InGaZnO$_{4}$ in a low-density amorphous state at 5.24 g/cm³, Zn atom (with a share of the trapped electrons; neighbours O at 2.03, 2.13 and 2.15 Å; nearest metal Ga at 2.51 Å; 1.64 Å from the defect) at an O vacancy holding one H (charge -1; as H on metal; the missing O was bonded to 1 Ga and 2 Zn; nearest metals Zn at 1.6 Å, Ga at 1.7 Å, Zn at 2.1 Å, Zn at 2.8 Å and Zn at 3.7 Å) / LAK on r2SCAN geometries (remark: such values missed their lab check; a learned potential made the glass; it may ionize in a larger cell; metals trap two of the electrons, and in HSE06 such forms are almost never as stable as charge +1) / ⁶⁷Zn quadrupolar coupling constant C_Q: -22.1 MHz / asymmetry η$_{Q}$ of the quadrupole coupling tensor: 0.79